Computed values

Q: What does HISS give for N-decorated O vacancy near the interface of amorphous HfO₂ on amorphous InGaZn₄O₇ (a-InGaZn₄O₇ side of interface 1, d = 2.7 Å) (remark: one site in one model; the passivant doesn't stay bonded at the defect; the defect moves or rebonds away from this site; includes a wider rearrangement of the stack; an unsure charge correction; its depth differs with its charge; the same calculation in HSE06 missed its lab check)?
A: The transition level above valence band of amorphous InGaZn4O7 (+5/+4) is 1.95 eV.